{"formula": "cobalt (Co)", "sg": "Fm-3m, no. 225", "xc": "PBEsol+SOC", "total magnetic moment per atom [μB per atom]": 1.6, "experiment": "saturation moment per atom = 1.7 μB (fcc, approximate value)"}
{"formula": "Cs2AgBiCl6", "sg": "P4/mmm", "case": "P4/mmm order with 67% unlike pairs", "xc": "PET-MAD-S 1.6+D3(BJ) (machine-learned potential)", "energy difference ΔE with respect to the Fm-3m ordered configuration [meV/atom]": 31.44}